Simulation summary

formula & symmetry & case & theory & result & measured \\
\hline
MgScPdNi & F-43m & - & PET-OMat-S (machine-learned potential) & isotropic shear modulus μ (Hill approximation) 31.46 GPa; E_VRH 85.57 GPa; C11 121.8 GPa; C12 91.82 GPa; C44 51.48 GPa; Poisson's ratio (Voigt–Reuss–Hill average) 0.360 & - \\
NbRuIrMo & Pmmm & - & r²SCAN & average DOS within approximately ±0.2 eV of the Fermi level 0.977 states/eV per atom; Fermi velocity averaged over the Fermi surface 5.447 10⁵ m/s & - \\
NbPd2Zn & I4/mmm & - & GGA-PBEsol & compression modulus 195 GPa & - \\
Si2GeC & P-4m2 & - & GGA-PBEsol & cell volume per atom 14.9 Å3/atom & - \\
ZrNbN2 & Pmma & - & r²SCAN & enthalpy of formation -1.56 eV/atom & - \\
HfZrGe2O8 & Cmmm & - & GGA-PBEsol & S-wave velocity of the polycrystalline material 4.038 km s⁻¹; elastic Debye temperature θ_D 601.7 K & - \\
AlB2N2P & I-4m2 & P = 5 GPa & GGA-PBEsol & min. optical phonon freq. at Γ (imag. as negative) 275.1 cm⁻¹; average κ_L at 300 K 92.48 W/m·K; in-plane (⊥ c) lattice thermal conductivity at 300 K 104.1 W/m·K; average lattice thermal conductivity of the isotopically pure crystal at 300 K 95.50 W/m·K & - \\
TiRu2Al3 & P4/mmm & - & vdW-DF-cx & average DOS within approximately ±0.2 eV of the Fermi level 0.743 states/eV per atom & - \\
Sr3BeN2O & P4/mmm & - & GGA-PBEsol & min. optical phonon freq. at Γ (imag. as negative) 80.46 cm⁻¹ & - \\
SrS2O6 & R3 & - & HSE06+D3 & unit cell dimension a 5.910 angstrom; unit cell dimension c 16.95 angstrom; density 2.406 g cm⁻³; average nearest-neighbour interatomic distance 1.562 angstrom; mean bond length at the S site for 3-fold coordination 1.443 angstrom & - \\
BaLiP & P6_3/mmc & - & GGA-PBEsol & maximum phonon frequency at Γ (simulation cell) 361.9 cm⁻¹ & - \\
CsAuHgTe2 & Cmme & - & GGA-PBEsol & compression modulus 16 GPa & - \\
Hf2S & P6_3/mmc & [11-20] axis strained uniaxially by -1.2% & DFT-LDA & cell volume per atom 18.3 Å3/atom & - \\
bismuthinite (Bi2S3) & - & shear strain of +3.6% between the [010] and [100] directions & r²SCAN+D3(BJ) & strain energy 0.706 meV per atom; shear stress τ 0.254 GPa & - \\
In5GaS8 & I-4 & - & GGA-PBEsol & min. optical phonon freq. at Γ (imag. as negative) 17.57 cm⁻¹ & - \\
Ga3Al3P2Sb4 & P3m1 & [11-20] axis strained uniaxially by -0.75% & PET-OMat-S (machine-learned potential) & min. optical phonon freq. at Γ (imag. as negative) 29.90 cm⁻¹ & - \\
Au2AgIn2Sn & P-4m2 & biaxial ε_∥ = -2.25%, (001) plane & HSE12s & calculated electronic band gap 0.00 eV & - \\
CaMnS2O8 & C2/m & - & r²SCAN & net magnetic moment μ 0.42 Bohr magnetons per atom & - \\
rhombohedral KNbO3 & R3m & uniaxially strained by +4.5% along [11-20], zero transverse strain & DD-r²SCANH & calculated electronic band gap 4.42 eV & - \\
HfRu2In & P4/mmm & - & rSCAN & enthalpy of formation -0.51 eV/atom & - \\
beta-Ga2O3 & - & biaxial ε_∥ = -2.4%, (100) plane & r²SCAN & static dielectric constant 10.7 & unstrained Ga2O3 (C2/m): static permittivity = 10.2 \\
BeCd3S2Se2 & R3m & - & GGA-PBEsol & cell volume per atom 23.5 Å3/atom & - \\
D022 NbPd3 & I4/mmm & - & HSE & average DOS within approximately ±0.2 eV of the Fermi level 0.336 states/eV per atom; Fermi velocity averaged over the Fermi surface 5.928 10⁵ m/s & - \\
In4GaP2Sb3 & R3m & - & GGA-PBEsol & cell volume per atom 29.6 Å3/atom & - \\